crystal  space group  system  theory  remark  result
copper silver aluminum selenide (CuAgAl2Se4)  I-4, no. 82  -1% equibiaxial strain in (001)  MACE-MPA-0+D3(BJ) (machine-learned potential)  -  energy relative to the unstrained cell 0.778 meV/atom; mean in-plane stress, positive in tension -0.566 GPa
Mn-Fe-Ni compound MnFeNi6  P4/mmm, no. 123  -1% equibiaxial strain in (001)  PET-OMat-S (machine-learned potential)  -  energy relative to the unstrained cell 1.650 meV/atom; mean in-plane stress, positive in tension -2.421 GPa
indium gallium aluminum phosphide (InGaAlP3)  Imm2, no. 44  (001) biaxial strain, ε∥ = +3%, ε⊥ = 0  MACE-MPA-0 (machine-learned potential)  -  energy relative to the unstrained cell 21.95 meV/atom; mean in-plane stress, positive in tension 4.814 GPa
B20 NiSi  -  -1.5% strain applied along the [111] axis  MACE-MPA-0 (machine-learned potential)  -  energy relative to the unstrained cell 1.457 meV/atom; uniaxial stress, positive in tension -2.780 GPa
Ag6ZnSn  Pmm2  -1.2% biaxial strain in the (100) plane  DFT-PBEsol  doubtful  energy relative to the unstrained cell 2.660 meV/atom
HfSeTe  -  2D sheet, +2.4% in-plane biaxial strain  SevenNet-0 (machine-learned potential)  -  energy relative to the unstrained cell 6.709 meV/atom; mean in-plane stress, positive in tension 0.986 N/m
rock-salt ZnO  -  [110], [001] shear strain component = +4.5%  PBE+D3(BJ)  -  energy relative to the unstrained cell 5.190 meV/atom; shear stress 3.751 GPa
hafnium zirconium nitride (HfZrN2)  C2/m, no. 12  +3% strain applied along the [001] axis  PET-MAD-S 1.6 (machine-learned potential)  -  energy relative to the unstrained cell 13.97 meV/atom; uniaxial stress, positive in tension 12.26 GPa